Simulation summary

At the HSE06 ΔSCF on r²SCAN+rVV10 geometries level, a C atom (in C2H6ClO3Si; bonded to 3 H and Si) of the adsorbed product of the step O-SiMe2Cl* + O3 → O-SiMeCl(OOOMe)* (earlier: SiMe2Cl2 binds at O-H and loses Cl as HCl) on OH-terminated α-cristobalite SiO$_{2}$(101) bearing 4.9 single Si–OH groups per square nanometer (adsorbed at an areal density of 0.61/nm²) (remark: its lab check passed, but had no case like this; the product may have lower forms) shows a BE(C 1s) relative to E$_{vac}$ of the surface prior to adsorption (single-line experimental calibration) of 290.16 eV.
At the r²SCAN ΔSCF on r²SCAN+rVV10 geometries level, a C atom (bonded to O and Mo; one of 5 alike) of intact adsorbed Mo(CO)6 on bare monoclinic HfO2(001) (coverage 0.95 per nm²) (remark: its lab check passed, but had no case like this; the surface is metastable, as it has a lower form; a bond of the surface opens) shows a BE(C 1s) relative to E$_{vac}$ of the surface prior to adsorption (single-line experimental calibration) of 292.04 eV.
At the PBEsol ΔSCF on r²SCAN+rVV10 geometries level, a C atom (bonded to O and 2 C; one of 6 alike) of intact adsorbed In(acac)3 on hydroxylated α-Al$_{2}$O$_{3}$(0001) surface with 15.3 bridging OH groups per nm² (adsorbed at an areal density of 0.73/nm²) (remark: its lab check passed, but had no case like this; less sure, as electrons probably drifted into a level that the hole pulls down) shows a BE(C 1s) relative to E$_{vac}$ of the surface prior to adsorption (single-line experimental calibration) of 291.30 eV.